Co₂YCsBr₈ (C2/m) was studied in r2SCAN+U+rVV10, where its calculated band gap equals 2.74 eV.
CuYRbBr₆ (P1) was studied in HSE06 hybrid DFT, where its largest sphere-integrated Cu moment magnitude equals 0.58 μB.
Within r2SCAN + spin-orbit coupling, Cs₂SiBr₆ (Fm3̄m) is found to have a valence-band split-off energy of 0.31 eV, an energy separation of the spin-split valence bands of 0.00 meV, a valence-band spin-splitting constant of 0.00 eV Å, a conduction-band spin splitting Δ_c of 0.00 meV and a linear spin-splitting coefficient of the conduction band of 0.00 eV Å.
Sc₅PS₄ (Immm) was studied in r2SCAN meta-GGA, where its unscreened Drude plasma energy equals 5.75 eV, its lowest unscreened intraband plasma energy over electric-field directions equals 5.58 eV, its ħω of the lowest plasmon equals 2.26 eV, its transparency window width above the plasmon energy equals 0.00 eV, its quasi-static Q_LSPR (−ε_1/ε_2) at 633 nm equals 1.1 and its solar absorptance α_s (opaque) equals 38 %.
Within r2SCAN+rVV10, BaZnS2 (Pnma) is found to have a mean Bader effective charge Q_B of Ba of 1.49 e, a mean Bader effective charge Q_B of Zn of 0.93 e and a mean Bader effective charge Q_B of S of -1.21 e.
Cs2Ag2USe4 (C2/m) was studied in r2SCAN+rVV10, where its electric field gradient V_zz at Cs equals -6.71 ×10²¹ V/m², its Cs quadrupolar asymmetry parameter η_Q equals 0.15, its unsigned quadrupole coupling constant (QCC) of Cs equals 0.556 MHz, its highest Cs NQR frequency equals 0.119 MHz, its electric field gradient V_zz at Ag equals -1.22 ×10²¹ V/m² and its Ag quadrupolar asymmetry parameter η_Q equals 0.83.
AuCsS₂ (P4/mbm) was studied in r2SCAN+rVV10, where its effective mass of conduction electrons within the a–b plane equals 1.8 mₑ and its m_e* along c equals 0.29 mₑ.
Within r2SCAN meta-GGA, Al₁₀Ru₂Ce (Cmcm) is found to have an optical absorption per unit volume of a small spherical particle in water between 400 and 700 nm of 10 μm²/μm³ and an optical absorption per unit volume of a small spherical particle in water between 700 and 1350 nm of 3.4 μm²/μm³.
Within r2SCAN meta-GGA, Pt₃PdV₂ (Pmm2) is found to have an unsigned on-site spin magnetic moment (V, w/ SOC) of 1.19 μB.
Y₆Ge₂AsTe₃ (C2/m) was studied in r2SCAN+rVV10, where its plasma energy ħω_p equals 3.00 eV, its root-mean-square Fermi velocity equals 6.83 ×10⁵ m/s, its ρλ equals 38.0 ×10⁻¹⁶ Ω m², its minimum plasma frequency equals 2.67 eV, its maximum plasma frequency equals 3.21 eV and its ρλ along the most favorable axis equals 33.4 ×10⁻¹⁶ Ω m².
Zr3RhGa5 (P-62m) was studied in r2SCAN meta-GGA, where its D(E_F) equals 0.33 per eV per atom.
Within r2SCAN meta-GGA, GaZn₄Ag (F4̄3m) is found to have a D(E_F) of 0.24 per eV per atom.